DFT results

1. GeO(SeO3) (Pnma): r²SCAN, of the electrons alone, at long wavelengths birefringence magnitude 0.146, refractive index (RI) 1.910
2. RbZnTiOF5 (Imma): PBE0, of the electrons alone, at long wavelengths birefringence magnitude 0.312, refractive index (RI) 1.605
3. boron antimonide (BSb) (F-43m): HSEsol, of the electrons alone, at long wavelengths birefringence magnitude 0.000, refractive index (RI) 3.178
4. Sr8Be2GeSi5B4O28 (P2): r²SCAN, of the electrons alone, at long wavelengths birefringence magnitude 0.014, refractive index (RI) 1.699
5. K3As4OBr2Cl4F7 (P1): HSE06, of the electrons alone, at long wavelengths birefringence magnitude 0.202, refractive index (RI) 1.591
6. RbNa2PO4 (Pna2_1): r²SCAN, of the electrons alone, at long wavelengths birefringence magnitude 0.011, refractive index (RI) 1.536
7. LiZn2Ga5P8H4 (I-4m2): r²SCANh, of the electrons alone, at long wavelengths birefringence magnitude 0.027, refractive index (RI) 2.793
8. ZnBe2N2 (R-3m): r²SCAN, of the electrons alone, at long wavelengths birefringence magnitude 0.533, refractive index (RI) 2.522
9. BaGeAs8O12F6 (P2/m): HSE06, of the electrons alone, at long wavelengths birefringence magnitude 0.232, refractive index (RI) 1.653
10. Cu2SiSe3 (Cc): r²SCANh, of the electrons alone, at long wavelengths birefringence magnitude 0.136, refractive index (RI) 2.923
11. MoO3 (P-1): r²SCAN, of the electrons alone, at long wavelengths birefringence magnitude 0.408, refractive index (RI) 2.325 [measured: MoO3 (Pnma): refractive index 2.3]
12. NbO(PO4) (Pna21): r²SCAN, of the electrons alone, at long wavelengths birefringence magnitude 0.173, refractive index (RI) 1.822
13. La2Bi4O9 (C2): r²SCANh, of the electrons alone, at long wavelengths birefringence magnitude 0.080, refractive index (RI) 2.277
14. Ca7(CN2)3F8 (R-3m): r²SCANh, of the electrons alone, at long wavelengths birefringence magnitude 0.159, refractive index (RI) 1.589
15. CaCo3Ti4O12 (Im-3): HSE06, on the structure from r²SCAN+U, of the electrons alone, at long wavelengths birefringence magnitude 0.000, refractive index (RI) 2.383
16. YAM (yttrium aluminum monoclinic): r²SCAN0, of the electrons alone, at long wavelengths birefringence magnitude 0.027, refractive index (RI) 1.779 [measured: Y4Al2O9 (phase not stated): refractive index 1.76 (sputtered film, visible range)]